* cubic Be₁₂Si₈BAsO₂₄ (P4̄3m): DFT-r2SCAN theoretical density 3.05 g cm⁻³, cohesive energy 6.19 eV/atom
* monoclinic Ti₂MnNi₃Sb₃ (C2): DFT-r2SCAN theoretical density 7.41 g cm⁻³, ΔE vs. competing phases 12 meV/atom, cohesive energy 4.34 eV/atom, DOS at E_F 0.50 per eV per atom
* triclinic SrPbCu₄O₄ (P1̄): r²SCAN+U theoretical density 6.75 g cm⁻³, ΔE vs. competing phases 23 meV/atom
* orthorhombic In₄TeSe₂ (Pnnm): r²SCAN+rVV10 theoretical density 6.05 g cm⁻³, ΔE vs. competing phases 15 meV/atom, cohesive energy 3.13 eV/atom
* cubic Mg₂IrAg (Fm3̄m): DFT-r2SCAN theoretical density 9.04 g cm⁻³, ΔE vs. competing phases 16 meV/atom, cohesive energy 3.65 eV/atom, DOS at E_F 0.33 per eV per atom
* cubic Be₄Te₃Se (P4̄3m): DFT-r2SCAN theoretical density 4.86 g cm⁻³, ΔE vs. competing phases 29 meV/atom, cohesive energy 3.62 eV/atom
* cubic Nb₁₂Sn₃Sb (Fm3̄): DFT-r2SCAN theoretical density 8.89 g cm⁻³, ΔE vs. competing phases 1 meV/atom, cohesive energy 5.85 eV/atom, DOS at E_F 1.34 per eV per atom
* LaIr2Si2 (I4/mmm): DFT-r2SCAN theoretical density 10.90 g cm⁻³, ΔE vs. competing phases -87 meV/atom, cohesive energy 6.63 eV/atom, DOS at E_F 0.31 per eV per atom
* Mn7Ti2O18 (C2/m): r²SCAN+U theoretical density 4.71 g cm⁻³, ΔE vs. competing phases 14 meV/atom
* orthorhombic Ti₅Sn₂H₈ (Cmmm): DFT-r2SCAN theoretical density 5.31 g cm⁻³, ΔE vs. competing phases 47 meV/atom, cohesive energy 3.67 eV/atom, DOS at E_F 0.37 per eV per atom
* tetragonal Cs₄Rb₄Po (I4/m): DFT-r2SCAN theoretical density 2.20 g cm⁻³, cohesive energy 1.21 eV/atom
* rhombohedral K₂Cd₁₇ (R3̄m): DFT-PBEsol theoretical density 7.48 g cm⁻³, DOS at E_F 0.35 per eV per atom